Relaxed structures from a DFT study of interstitial F at the perfect screw dislocation in Si (Fd-3m)

They can include metastable forms and reference structures, such as a clean host or a free molecule. Learned potentials proposed many of the starting structures, and made any amorphous part.

The defect in the dipole's cell (FSi576, charge +1), relaxed in r2SCAN:
577
Lattice="20.3435 -18.8596 1.9249 19.8426 18.8596 -1.9245 0 0 15.3992" pbc="T T T"
Si 28.887 9.817 -0.949
Si 13.283 8.964 -0.69
Si 26.653 9.078 -0.725
Si 13.278 6.609 -0.625
Si 15.502 9.769 -0.552
Si 24.41 13.011 -0.571
Si 17.761 5.876 -0.458
Si 24.433 5.928 -0.522
Si 19.971 9.04 -0.49
Si 22.192 9.846 -0.53
Si 15.504 12.127 -0.523
Si 22.187 12.204 -0.482
Si 19.978 6.684 -0.445
Si 17.721 12.931 -0.445
Si 17.789 3.522 -0.317
Si 17.703 15.286 -0.318
Si 19.913 16.103 -0.294
Si 19.855 18.455 -0.051
Si 13.57 -0.452 0.049
Si 15.734 0.364 -0.027
Si 39.068 0.384 0.002
Si 32.55 2.509 0.042
Si 5.598 0.442 0.078
Si 28.796 0.527 0.297
Si 34.638 3.491 0.335
Si 24.645 -3.505 0.397
Si 13.504 -2.811 0.36
Si 5.489 2.786 0.356
Si 26.868 -2.699 0.538
Si 11.319 -3.701 0.644
Si 7.72 3.509 0.606
Si 11.306 -6.02 0.72
Si 7.711 5.884 0.701
Si 29.142 -6.671 0.837
Si 29.997 6.667 0.851
Si 30.022 9.031 0.927
Si 9.055 -6.683 1.049
Si 9.925 6.652 1.049
Si 9.925 9.016 0.969
Si 31.358 -5.903 1.182
Si 27.748 6.012 1.188
Si 12.16 9.76 1.19
Si 25.542 9.853 1.247
Si 31.346 -3.527 1.275
Si 12.204 2.678 1.349
Si 27.753 3.695 1.266
Si 14.408 5.844 1.347
Si 25.544 12.217 1.304
Si 6.763 -2.663 1.379
Si 16.63 6.644 1.441
Si 23.318 6.709 1.413
Si 16.625 9 1.389
Si 23.315 9.066 1.378
Si 18.845 9.806 1.434
Si 14.378 12.914 1.385
Si 4.545 -3.485 1.5
Si 33.575 -2.797 1.52
Si 25.565 2.79 1.54
Si 14.424 3.486 1.493
Si 21.1 5.903 1.487
Si 18.838 12.161 1.474
Si 21.056 12.968 1.466
Si 10.286 -0.549 1.601
Si 18.912 2.734 1.641
F 31.566 2.75 1.568
Si 21.122 3.547 1.621
Si 21.03 15.321 1.602
Si 33.476 -0.444 1.794
Si 25.501 0.431 1.843
Si 23.334 -0.383 1.92
Si 2.201 0.417 1.903
Si 12.405 0.354 1.883
Si 18.987 0.384 1.906
Si 35.706 0.35 1.896
Si 16.781 -0.432 1.955
Si 6.678 -0.338 2.026
Si 19.164 -16.125 2.174
Si 21.374 -15.305 2.199
Si 21.278 -3.54 2.209
Si 16.831 -2.785 2.186
Si 21.35 -12.951 2.33
Si 19.089 -6.699 2.337
Si 21.308 -5.894 2.348
Si 14.619 -3.589 2.29
Si 23.489 -2.725 2.256
Si 35.656 2.688 2.263
Si 4.365 3.576 2.281
Si 16.891 -12.215 2.37
Si 23.569 -12.147 2.406
Si 16.878 -9.857 2.421
Si 23.566 -9.79 2.439
Si 19.101 -9.055 2.379
Si 14.632 -5.944 2.419
Si 14.662 -13.011 2.454
Si 25.789 -6.628 2.513
Si 10.155 -2.772 2.511
Si 12.414 -9.089 2.623
Si 25.786 -8.983 2.577
Si 12.416 -6.74 2.631
Si 28.036 -3.495 2.585
Si 28.026 -5.864 2.702
Si 8.815 2.868 2.652
Si 31.134 5.951 2.748
Si 28.797 0.567 2.831
Si 8.712 0.563 2.929
Si 28.887 9.833 2.907
Si 7.933 -5.864 3.038
Si 30.946 3.649 3.024
Si 11.059 5.849 3.042
Si 32.507 -6.748 3.105
Si 7.947 -3.495 3.155
Si 30.243 -2.769 3.223
Si 28.755 2.873 3.2
Si 11.062 3.483 3.182
Si 13.283 6.634 3.23
Si 26.648 6.726 3.174
Si 13.277 8.996 3.164
Si 26.656 9.082 3.154
Si 24.429 5.933 3.338
Si 15.502 9.78 3.296
Si 22.189 9.839 3.317
Si 15.496 12.138 3.323
Si 24.408 13.001 3.267
Si 34.711 -3.588 3.435
Si 17.755 5.866 3.388
Si 19.974 6.676 3.401
Si 19.969 9.033 3.356
Si 22.187 12.196 3.364
Si 17.716 12.939 3.405
Si 36.925 -2.788 3.545
Si 3.396 -2.718 3.481
Si 15.563 2.697 3.475
Si 17.779 3.511 3.528
Si 24.448 3.578 3.464
Si 17.695 15.295 3.534
Si 22.239 2.766 3.567
Si 19.906 16.107 3.559
Si 26.759 -0.341 3.722
Si 3.244 -0.378 3.817
Si 36.879 -0.435 3.775
Si 15.606 0.355 3.83
Si 22.29 0.416 3.834
Si 32.478 0.361 3.846
Si 39.085 0.384 3.827
Si 19.835 18.457 3.822
Si 13.381 -0.459 3.93
Si 20.1 -0.403 3.86
Si 5.409 0.437 3.896
Si 22.499 -16.094 4.096
Si 18.031 -15.343 4.133
Si 17.951 -3.569 4.126
Si 20.162 -2.755 4.105
Si 30.368 -0.549 4.15
Si 24.633 -3.488 4.244
Si 13.49 -2.803 4.208
Si 5.476 2.795 4.206
Si 18.009 -12.987 4.275
Si 24.689 -12.931 4.333
Si 20.23 -12.18 4.264
Si 20.222 -9.822 4.307
Si 22.445 -9.017 4.349
Si 15.756 -6.724 4.332
Si 22.438 -6.658 4.298
Si 17.974 -5.924 4.256
Si 34.526 3.502 4.254
Si 13.552 -12.237 4.443
Si 15.761 -9.081 4.364
Si 24.66 -5.85 4.394
Si 26.853 -2.667 4.364
Si 26.912 -12.15 4.504
Si 13.541 -9.882 4.502
Si 26.911 -9.795 4.518
Si 11.258 -3.525 4.458
Si 32.326 2.666 4.532
Si 7.66 3.685 4.492
Si 11.265 -5.899 4.556
Si 7.671 6.004 4.567
Si 29.146 -6.685 4.691
Si 29.988 6.698 4.746
Si 29.14 -9.044 4.764
Si 9.929 9.024 4.82
Si 30.008 9.053 4.789
Si 9.049 -6.663 4.904
Si 9.923 6.666 4.894
Si 31.398 -6.021 5.015
Si 31.41 -3.701 5.088
Si 27.776 5.906 5.064
Si 12.158 9.775 5.066
Si 25.525 9.878 5.097
Si 6.774 -2.695 5.198
Si 12.215 2.648 5.226
Si 27.721 3.537 5.222
Si 14.408 5.831 5.193
Si 16.627 8.996 5.233
Si 23.308 9.069 5.23
Si 25.529 12.231 5.159
Si 14.381 12.911 5.244
Si 4.553 -3.502 5.336
Si 14.434 3.469 5.346
Si 21.091 5.907 5.337
Si 16.631 6.638 5.289
Si 23.307 6.712 5.267
Si 18.848 9.803 5.28
Si 18.844 12.161 5.317
Si 21.064 12.97 5.311
Si 33.595 -2.81 5.365
Si 8.694 0.532 5.449
Si 25.517 2.785 5.421
Si 21.043 15.327 5.444
Si 18.904 2.736 5.487
Si 21.114 3.553 5.469
Si 6.575 -0.371 5.729
Si 33.665 -0.449 5.671
Si 18.968 0.384 5.732
Si 25.678 0.44 5.67
Si 16.778 -0.434 5.758
Si 23.455 -0.377 5.765
Si 2.199 0.415 5.801
Si 35.831 0.362 5.757
Si 12.302 0.323 5.877
Si 19.168 -16.126 6.018
Si 21.38 -15.313 6.041
Si 16.825 -2.784 6.026
Si 14.615 -3.593 6.135
Si 21.286 -3.532 6.064
Si 23.501 -2.718 6.116
Si 35.687 2.701 6.101
Si 4.361 3.574 6.136
Si 21.356 -12.958 6.177
Si 16.889 -12.208 6.226
Si 19.102 -9.049 6.232
Si 19.093 -6.693 6.191
Si 21.312 -5.887 6.201
Si 14.666 -13.005 6.335
Si 23.575 -12.154 6.255
Si 16.88 -9.851 6.276
Si 23.566 -9.798 6.288
Si 14.632 -5.947 6.261
Si 12.406 -9.085 6.45
Si 25.793 -9.016 6.42
Si 12.408 -6.727 6.433
Si 25.785 -6.654 6.357
Si 28.006 -3.502 6.407
Si 8.825 2.754 6.358
Si 28.01 -5.869 6.544
Si 10.164 -2.882 6.505
Si 31.099 3.502 6.508
Si 31.133 5.87 6.582
Si 30.356 -0.578 6.666
Si 10.268 -0.577 6.78
Si 28.879 9.835 6.766
Si 7.916 -5.859 6.898
Si 30.255 -2.887 6.93
Si 11.042 5.844 6.884
Si 32.502 -6.73 7.001
Si 7.916 -3.494 7.033
Si 11.032 3.477 7.004
Si 26.635 6.742 6.986
Si 13.284 8.963 7.007
Si 26.646 9.089 6.982
Si 28.893 2.756 7.112
Si 13.279 6.608 7.073
Si 15.505 9.764 7.142
Si 24.41 13.012 7.129
Si 17.76 5.876 7.242
Si 24.424 5.932 7.184
Si 19.971 9.04 7.21
Si 22.191 9.846 7.171
Si 15.508 12.119 7.166
Si 22.187 12.204 7.217
Si 34.711 -3.594 7.288
Si 3.417 -2.72 7.322
Si 15.58 2.706 7.334
Si 24.415 3.578 7.335
Si 19.978 6.684 7.256
Si 17.724 12.928 7.25
Si 36.921 -2.786 7.404
Si 22.214 2.766 7.42
Si 17.79 3.523 7.383
Si 17.709 15.283 7.375
Si 19.918 16.101 7.401
Si 32.395 0.324 7.549
Si 22.282 0.413 7.641
Si 19.863 18.453 7.642
Si 13.571 -0.451 7.749
Si 3.378 -0.377 7.673
Si 20.077 -0.405 7.688
Si 26.656 -0.375 7.714
Si 36.877 -0.437 7.67
Si 15.736 0.364 7.672
Si 39.067 0.385 7.7
Si 5.601 0.442 7.776
Si 22.492 -16.092 7.955
Si 18.051 -15.336 7.978
Si 17.941 -3.565 7.973
Si 20.152 -2.754 7.951
Si 28.775 0.528 7.997
Si 18.019 -12.983 8.122
Si 20.236 -12.178 8.11
Si 22.437 -6.664 8.148
Si 17.966 -5.92 8.106
Si 24.641 -3.507 8.097
Si 13.505 -2.81 8.059
Si 5.492 2.786 8.052
Si 34.529 3.474 8.081
Si 24.691 -12.93 8.192
Si 20.225 -9.823 8.155
Si 15.753 -9.079 8.216
Si 22.445 -9.02 8.197
Si 15.746 -6.722 8.184
Si 24.659 -5.865 8.241
Si 26.861 -2.7 8.239
Si 32.314 2.643 8.237
Si 13.525 -12.221 8.297
Si 11.32 -3.699 8.344
Si 7.722 3.509 8.303
Si 26.906 -12.13 8.402
Si 13.524 -9.858 8.353
Si 26.908 -9.78 8.395
Si 11.306 -6.017 8.421
Si 7.712 5.883 8.4
Si 29.143 -6.674 8.536
Si 29.144 -9.038 8.616
Si 30.006 6.683 8.568
Si 30.019 9.041 8.633
Si 9.926 6.65 8.748
Si 9.925 9.013 8.668
Si 9.051 -6.67 8.754
Si 31.358 -5.909 8.88
Si 27.756 6.01 8.888
Si 12.16 9.755 8.888
Si 31.353 -3.535 8.972
Si 12.204 2.678 9.049
Si 27.737 3.691 8.977
Si 14.408 5.845 9.046
Si 25.538 9.858 8.953
Si 25.542 12.222 9.008
Si 6.763 -2.663 9.078
Si 16.63 6.645 9.141
Si 23.315 6.713 9.119
Si 16.624 9.001 9.089
Si 23.312 9.07 9.082
Si 18.844 9.805 9.134
Si 14.386 12.889 9.077
Si 4.545 -3.485 9.2
Si 33.586 -2.814 9.214
Si 25.555 2.793 9.248
Si 14.425 3.487 9.193
Si 21.097 5.905 9.191
Si 18.838 12.16 9.173
Si 21.055 12.968 9.165
Si 10.287 -0.548 9.301
Si 18.907 2.735 9.346
Si 21.114 3.549 9.332
Si 21.03 15.321 9.302
Si 33.483 -0.47 9.484
Si 25.493 0.433 9.549
Si 23.33 -0.384 9.623
Si 2.207 0.416 9.598
Si 12.406 0.355 9.582
Si 18.987 0.385 9.608
Si 35.706 0.355 9.597
Si 16.781 -0.431 9.656
Si 6.678 -0.338 9.724
Si 19.167 -16.123 9.871
Si 21.377 -15.305 9.895
Si 21.276 -3.541 9.909
Si 16.832 -2.784 9.886
Si 35.67 2.699 9.946
Si 21.351 -12.951 10.029
Si 19.088 -6.7 10.037
Si 21.307 -5.895 10.048
Si 14.62 -3.587 9.99
Si 23.486 -2.725 9.957
Si 4.37 3.575 9.978
Si 16.886 -12.218 10.07
Si 23.569 -12.148 10.105
Si 16.877 -9.86 10.122
Si 23.566 -9.791 10.138
Si 19.099 -9.056 10.079
Si 14.632 -5.942 10.12
Si 14.662 -13.023 10.165
Si 25.788 -6.63 10.212
Si 10.154 -2.771 10.212
Si 31.147 3.485 10.246
Si 12.412 -9.085 10.326
Si 25.786 -8.985 10.276
Si 12.417 -6.737 10.332
Si 28.035 -3.502 10.281
Si 28.025 -5.869 10.4
Si 8.814 2.868 10.352
Si 31.154 5.85 10.407
Si 28.796 0.559 10.512
Si 8.712 0.563 10.629
Si 28.888 9.837 10.61
Si 7.93 -5.857 10.744
Si 11.058 5.849 10.742
Si 32.508 -6.755 10.802
Si 28.906 2.862 10.804
Si 7.945 -3.49 10.858
Si 30.245 -2.785 10.915
Si 11.062 3.483 10.882
Si 13.282 6.634 10.931
Si 26.656 6.721 10.872
Si 13.276 8.996 10.865
Si 26.659 9.079 10.855
Si 24.434 5.934 11.039
Si 15.503 9.778 10.998
Si 22.187 9.841 11.02
Si 15.497 12.134 11.026
Si 24.406 13.003 10.97
Si 34.73 -3.623 11.114
Si 17.753 5.869 11.09
Si 19.972 6.678 11.103
Si 19.967 9.034 11.058
Si 22.185 12.198 11.066
Si 17.716 12.937 11.105
Si 36.934 -2.796 11.238
Si 3.396 -2.718 11.181
Si 15.561 2.698 11.177
Si 17.775 3.513 11.232
Si 24.452 3.579 11.172
Si 17.697 15.292 11.234
Si 22.242 2.767 11.273
Si 19.907 16.106 11.26
Si 26.764 -0.344 11.418
Si 3.245 -0.378 11.517
Si 36.898 -0.442 11.458
Si 32.5 0.331 11.527
Si 15.605 0.356 11.53
Si 22.29 0.417 11.537
Si 39.1 0.38 11.519
Si 19.838 18.456 11.522
Si 13.38 -0.459 11.631
Si 20.1 -0.403 11.562
Si 5.409 0.437 11.596
Si 22.507 -16.094 11.79
Si 18.043 -15.344 11.827
Si 17.951 -3.569 11.826
Si 20.162 -2.754 11.805
Si 30.377 -0.564 11.818
Si 24.634 -3.489 11.943
Si 13.49 -2.802 11.908
Si 5.476 2.795 11.906
Si 34.536 3.49 11.929
Si 18.013 -12.988 11.972
Si 24.69 -12.931 12.032
Si 20.232 -12.179 11.963
Si 20.223 -9.822 12.006
Si 22.445 -9.017 12.048
Si 15.756 -6.725 12.032
Si 22.438 -6.659 11.998
Si 17.974 -5.923 11.956
Si 32.32 2.662 12.039
Si 13.54 -12.238 12.134
Si 15.759 -9.081 12.063
Si 24.66 -5.852 12.093
Si 26.854 -2.67 12.06
Si 26.912 -12.151 12.204
Si 13.54 -9.885 12.202
Si 26.91 -9.797 12.217
Si 11.258 -3.523 12.158
Si 7.66 3.685 12.192
Si 11.265 -5.898 12.256
Si 7.67 6.004 12.267
Si 29.145 -6.692 12.389
Si 30.015 6.661 12.397
Si 29.139 -9.049 12.463
Si 9.929 9.024 12.521
Si 30.019 9.024 12.471
Si 9.049 -6.661 12.607
Si 9.922 6.666 12.594
Si 31.398 -6.033 12.712
Si 27.803 5.889 12.748
Si 31.41 -3.716 12.78
Si 12.158 9.774 12.768
Si 25.527 9.876 12.796
Si 6.772 -2.694 12.901
Si 12.213 2.648 12.927
Si 27.814 3.514 12.853
Si 14.407 5.831 12.894
Si 16.625 8.998 12.938
Si 23.309 9.069 12.93
Si 25.529 12.229 12.859
Si 4.551 -3.501 13.039
Si 33.615 -2.874 13.037
Si 14.431 3.469 13.048
Si 21.093 5.907 13.037
Si 16.629 6.64 12.992
Si 23.31 6.712 12.965
Si 18.846 9.805 12.983
Si 18.842 12.162 13.02
Si 14.381 12.908 12.951
Si 21.061 12.972 13.013
Si 25.581 2.785 13.096
Si 21.041 15.328 13.148
Si 8.692 0.532 13.15
Si 18.905 2.736 13.188
Si 21.115 3.553 13.171
Si 33.72 -0.535 13.296
Si 6.573 -0.37 13.431
Si 35.857 0.343 13.44
Si 18.967 0.385 13.433
Si 25.691 0.44 13.366
Si 16.778 -0.434 13.459
Si 23.464 -0.374 13.465
Si 2.201 0.414 13.501
Si 12.301 0.323 13.577
Si 19.192 -16.129 13.701
Si 21.396 -15.313 13.735
Si 16.825 -2.784 13.726
Si 35.736 2.69 13.747
Si 14.615 -3.593 13.834
Si 21.289 -3.53 13.763
Si 23.506 -2.717 13.815
Si 4.361 3.574 13.837
Si 21.359 -12.958 13.876
Si 16.89 -12.21 13.92
Si 19.102 -9.049 13.931
Si 19.094 -6.693 13.89
Si 21.314 -5.886 13.9
Si 14.668 -13.013 14.017
Si 23.577 -12.154 13.954
Si 16.881 -9.853 13.973
Si 23.567 -9.798 13.987
Si 14.632 -5.947 13.96
Si 31.094 3.502 14.028
Si 12.407 -9.085 14.144
Si 25.793 -9.017 14.119
Si 12.408 -6.728 14.132
Si 25.785 -6.655 14.056
Si 28.006 -3.507 14.101
Si 8.823 2.754 14.059
Si 28.01 -5.873 14.242
Si 10.164 -2.882 14.205
Si 30.351 -0.594 14.331
Si 31.146 5.864 14.258
Si 10.267 -0.577 14.48
Si 7.916 -5.86 14.599
Si 30.256 -2.897 14.622
Si 11.041 5.845 14.585
Si 32.501 -6.73 14.703
Si 7.916 -3.495 14.735
Si 11.03 3.477 14.705
Si 26.646 6.73 14.669
Si 28.92 2.747 14.801
Si 34.71 -3.598 14.996
Si 3.415 -2.719 15.024
Si 15.579 2.705 15.034
Si 24.448 3.573 15.011
Si 36.921 -2.791 15.105
Si 32.461 0.19 15.141
Si 22.236 2.766 15.111
Si 22.287 0.413 15.338
Si 3.374 -0.376 15.376
Si 20.08 -0.404 15.386
Si 26.673 -0.375 15.409
Si 36.882 -0.442 15.368
Si 22.493 -16.092 15.657
Si 18.086 -15.337 15.658
Si 17.943 -3.564 15.672
Si 20.154 -2.754 15.65
Si 18.021 -12.984 15.817
Si 20.238 -12.177 15.809
Si 22.438 -6.662 15.848
Si 17.967 -5.92 15.805
Si 24.691 -12.93 15.892
Si 20.226 -9.822 15.853
Si 15.755 -9.079 15.913
Si 22.447 -9.019 15.896
Si 15.747 -6.722 15.882
Si 24.661 -5.863 15.941
Si 13.533 -12.221 15.978
Si 13.526 -9.858 16.048
Si 26.906 -12.129 16.103
Si 26.908 -9.778 16.095
Si 29.144 -9.035 16.316
